Computed values

| Crystal | Space group | Functional | Remark | E_f [eV per atom] |
|---|---|---|---|---|
| In2Al5As4Bi3 | R3m | PET-OMat-S (machine-learned potential) | - | -0.1 |
| BaCo2SbAs | I4mm | PET-OMat-S (machine-learned potential) | - | -0.5 |
| LaIrCu | P-6m2 | BLYP | - | -0.6 |
| CuSiTe3 | R-3 | rVV10 | - | 0.0 |
| ZrHfRu | I4mm | LDA | doubtful: it includes the strain energy of another functional's geometry | -0.4 |
| Al3PAsSb | C222 | PBEsol | - | -0.3 |
| InGaTe3 | Cmc21 | HSE06+D3(BJ) | - | -0.3 |
| NaYIn2Cl6 | R3 | PBEsol | - | -1.6 |
| Zr4FeNi | P4/mmm | r2SCAN | - | -0.1 |
| CsIrS2 | P63/mmc | PET-OMAD-S (machine-learned potential) | - | -0.8 |
| La2InSi | Amm2 | PET-OMAD-S (machine-learned potential) | - | -0.6 |
| ordered NbRhSb0.25P0.75 | P-43m | SOGGA | - | -0.4 |